DFT results

ZrMnAs2 [P4/nmm]; r²SCAN; real part of the dielectric constant at a wavelength of 633 nm: -2.2; imaginary part of the relative permittivity at 633 nm: 20
TaCoNi2 [#123]; r²SCAN (remark: metallic, and in good metals electrons carry most of the heat); B/G: 2.02; speed of longitudinal sound waves: 5.79 km s⁻¹; speed of sound (transverse waves): 3.16 km s⁻¹; average sound velocity: 3.53 km s⁻¹; Debye temperature (ΘD): 460 K; minimum lattice thermal conductivity: 1.3 W m⁻¹ K⁻¹
Ag5Br6 [#12]; r²SCAN+rVV10; Im ε_inter at ħω = 3 eV: 0.12; Im ε_inter at ħω = 5 eV: 5.7
Rb3BiPa2O9 [#164]; r²SCAN; average volume of rubidium atoms by Bader partitioning: 22.0 Å³; average volume of bismuth atoms by Bader partitioning: 12.9 Å³; average volume of protactinium atoms by Bader partitioning: 15.5 Å³; average volume of oxygen atoms by Bader partitioning: 14.7 Å³
Sb4O7 [P-1]; r²SCAN shifted to the HSE06 gap; long-wavelength refractive index: 2.16; ion-clamped dielectric constant: 4.67; n(589 nm): 2.24; static electronic birefringence: 0.082; birefringence value (Δn) at λ = 589 nm: 0.094; Abbe number (νd): 20
ZrTi2Te4 [#12]; r²SCAN+rVV10; Te 5p orbital occupancy per atom: 4.5; normalized first moment of the occupied Te 5p projected density of states about EF: -3.68 eV
BaMoF7 [#14]; r²SCAN+U; formation enthalpy: -3.2 eV per atom
C13H19ClO3 [#2]; HSE; calculated electronic band gap: 5.3 eV
C30H22Co2N4O10 [#2]; r²SCAN+rVV10; energy separation between the spin-up and spin-down valence band maxima: 0.29 eV; opposite-spin conduction band edge above the CBM: 0.13 eV
Ga8Al [#139]; r²SCAN; volume: 18 A^3/atom
MgRuSi4 [#140]; r²SCAN; bare Drude plasma energy: 3.29 eV; minimum Drude plasma frequency over polarization directions: 1.50 eV; energy of the lowest plasmon mode: 19.46 eV; fraction of incident sunlight absorbed by an opaque specimen: 49 %; luminous transmittance of a 10 nm thick film: 22 %; spectral width of the hyperbolic regime: 0.33 eV
Ta6W [#148]; r²SCAN; average net Bader charge per Ta atom: 0.12 e; average net Bader charge per W atom: -0.74 e
Zr2VAu [#123]; r²SCAN; formation enthalpy: -0.3 eV per atom
LaAu3 [#225]; r²SCAN; La 5d PDOS at EF (states/eV/La atom): 0.42; La 4f PDOS at EF (states/eV/La atom): 0.068; Au 5d PDOS at EF (states/eV/Au atom): 0.027
Tl3VSe4 [I-43m]; r²SCAN+rVV10; B/G: 3.14; speed of longitudinal sound waves: 2.37 km s⁻¹; speed of sound (transverse waves): 1.12 km s⁻¹; average sound velocity: 1.26 km s⁻¹; Debye temperature (ΘD): 122 K; minimum lattice thermal conductivity: 0.27 W m⁻¹ K⁻¹
Cr3SeI4Cl3 [#156]; HSE; calculated Eg^dir: 1.95 eV; calculated electronic band gap Eg with SOC included: 1.51 eV